(110) Cs2Pt3Te4 surface (Fmmm), 9.0 Å film by PBEsol => E_vac − E_F 4.17 eV
LaCuIn (P31m), Ga_In, 1 in 9 by BEEF-vdW => DOS within ~0.4 eV of E_F 0.723 states/eV per atom
NiCu5 (Amm2) by r2SCAN => volume 11.2 Å³ per atom
Cu5SnAs (P4/mmm), neutral As vacancy, 28-atom cell by r2SCAN => DOS within ~0.4 eV of E_F 0.278 states/eV per atom
CaIrO3, (001) film, about 10 Å thick, with S for the outermost O by r2SCAN => magnetic moment 0.20 μ_B/atom
TaRh2 (Pnma), (001) surface, 4.1 Å film by PBEsol => DOS within ~0.2 eV of E_F 0.657 states/eV per atom
Ca2Hf2Ge2O9Cl (P1), middle pair by PBEsol => computed widest band gap in the vicinity of the Fermi level 2.343 eV, computed HOMO-LUMO gap 2.343 eV
(100) WPtNi2 surface (I-4m2), 5.5 Å film by MACE-MPA-0 (machine-learned potential) => E_surf 2.53 J/m^2
Hf4PdGa (P4/mcc) by v2-sregTM => DOS within ~0.4 eV of E_F 1.034 states/eV per atom
Nb3GaC2 (P63/mmc), Zn_Ga, 1 in 8 by HSE06 (remark: doubtful: the cell isn't fully relaxed) => substitution energy 0.66 eV
Y6BiAs2S3 (P-1), neutral Vac_S (site 1 of 2), 36-atom cell by r2SCAN => mean radial displacement of the defect's first coordination shell (positive outward) 0.031 angstrom, max. displacement of host atoms 0.041 angstrom
trigonal Se (P3121), Mn_Se, 11.1% Mn by HSE06 => computed widest band gap in the vicinity of the Fermi level 0.335 eV, computed HOMO-LUMO gap 0.335 eV, M_tot per cell 3 μ_B, maximum atom-resolved spin moment 3.661 μ_B [experiment: undoped Se (grey (trigonal), P3121): band gap = 1.8 eV]